First-principles data

Q: What does constrained RPA (on r²SCAN's bands without spin) give for 2H-NbSe<sub>2</sub> [P6<sub>3</sub>/mmc]?
A: The cRPA Hund's coupling J for the frontier d bands is 0.19 eV, the ion-to-ion electron-transfer cost over the orbitals' spread due to hopping is 0.24, the frontier d-band interaction-to-bandwidth ratio U/W (cRPA) is 0.23 and the partially screened Coulomb interaction U of the frontier d bands (cRPA) is 1.3 eV.

Task: estimate the constrained RPA (on r²SCAN's bands without spin) result for CaMoO3 [Pbcm].
Answer: cRPA Hund's coupling J for the frontier d bands 0.30 eV, ion-to-ion electron-transfer cost over the orbitals' spread due to hopping 0.80, frontier d-band interaction-to-bandwidth ratio U/W (cRPA) 0.97 and partially screened Coulomb interaction U of the frontier d bands (cRPA) 3.1 eV

Q: What does constrained RPA (on r²SCAN's bands without spin) give for AcRuO<sub>3</sub> [Pm-3m]?
A: The cRPA Hund's coupling J for the frontier d bands is 0.30 eV, the ion-to-ion electron-transfer cost over the orbitals' spread due to hopping is 0.70, the frontier d-band interaction-to-bandwidth ratio U/W (cRPA) is 0.89 and the partially screened Coulomb interaction U of the frontier d bands (cRPA) is 2.9 eV.